First-principles data

We ran transition-state theory on RPBE with PBEsol's prefactor on a single Au atom adsorbed at an A-type, square-microfaceted step of Pt(111) (remark: the same calculation in r2SCAN+rVV10 missed its lab check on barriers) and found that its hop frequency per pathway on the terrace at 25 °C is 5e+09 s⁻¹, its hop frequency per pathway on the terrace at 100 °C is 1.5e+10 s⁻¹ and its hop frequency per pathway on the terrace at 250 °C is 5.6e+10 s⁻¹. We ran transition-state theory on PBEsol on a single Bi adatom at a B step (with a triangular microfacet) of Pd(111) (remark: the same calculation in r2SCAN+rVV10 missed its lab check on barriers; the program warned about an electronic state) and found that its hop frequency per pathway on the terrace at 25 °C is 1.8e+10 s⁻¹ and its hop frequency per pathway on the terrace at 100 °C is 4.3e+10 s⁻¹. When a single Nb atom adsorbed at an A-type, square-microfaceted step of Cu(111) is calculated with transition-state theory on r2SCAN+rVV10 (remark: this method missed its lab check on barriers; the adatom is metastable, as it's lower once it enters or rearranges the surface; only a scale, as the barrier is under 3 kT), the hop frequency per pathway on the terrace at 25 °C is 2e+11 s⁻¹, the hop frequency per pathway on the terrace at 100 °C is 3e+11 s⁻¹, the hop frequency per pathway on the terrace at 250 °C is 4.9e+11 s⁻¹ and the hop frequency per pathway on the terrace at 400 °C is 6.4e+11 s⁻¹. We ran transition-state theory on PBEsol with r2SCAN+rVV10's prefactor on Sb adatom at a close-packed W(110) step (remark: the same calculation in r2SCAN+rVV10 missed its lab check on barriers) and found that its hop frequency per pathway on the terrace at 25 °C is 6.7 s⁻¹, its hop frequency per pathway on the terrace at 100 °C is 1400 s⁻¹, its hop frequency per pathway on the terrace at 250 °C is 580000 s⁻¹ and its hop frequency per pathway on the terrace at 400 °C is 1.7e+07 s⁻¹. We ran transition-state theory on PBEsol with r2SCAN+rVV10's prefactor on a single Fe atom adsorbed at an A-type, square-microfaceted step of Os(0001) (remark: the same calculation in r2SCAN+rVV10 missed its lab check on barriers) and found that its hop frequency per pathway on the terrace at 25 °C is 2.1e+06 s⁻¹, its hop frequency per pathway on the terrace at 100 °C is 3.6e+07 s⁻¹, its hop frequency per pathway on the terrace at 250 °C is 9.3e+08 s⁻¹ and its hop frequency per pathway on the terrace at 400 °C is 5.6e+09 s⁻¹. We ran transition-state theory on RPBE with r2SCAN+rVV10's prefactor on a single Ni adatom at a close-packed step of Ir(100) (remark: the same calculation in r2SCAN+rVV10 missed its lab check on barriers; functionals disagree on its spin) and found that its hop frequency per pathway on the terrace at 25 °C is 0.29 s⁻¹, its hop frequency per pathway on the terrace at 100 °C is 130 s⁻¹, its hop frequency per pathway on the terrace at 250 °C is 130000 s⁻¹ and its hop frequency per pathway on the terrace at 400 °C is 5.9e+06 s⁻¹. We ran transition-state theory on RPBE with r2SCAN+rVV10's prefactor on an isolated Al adatom at an Mg-alloyed B-type step edge on Al(111) (Mg in alternate edge sites) (remark: the same calculation in r2SCAN+rVV10 missed its lab check on barriers; the added element's arrangement is assumed; only a scale, as the barrier is under 3 kT) and found that its hop frequency per pathway on the terrace at 100 °C is 2e+11 s⁻¹, its hop frequency per pathway on the terrace at 250 °C is 4.1e+11 s⁻¹ and its hop frequency per pathway on the terrace at 400 °C is 6e+11 s⁻¹. When In adatom at a close-packed Au(100) step is calculated with transition-state theory on r2SCAN+rVV10 (remark: this method missed its lab check on barriers), the hop frequency per pathway on the terrace at 25 °C is 95000 s⁻¹, the hop frequency per pathway on the terrace at 100 °C is 3e+06 s⁻¹, the hop frequency per pathway on the terrace at 250 °C is 1.6e+08 s⁻¹ and the hop frequency per pathway on the terrace at 400 °C is 1.4e+09 s⁻¹.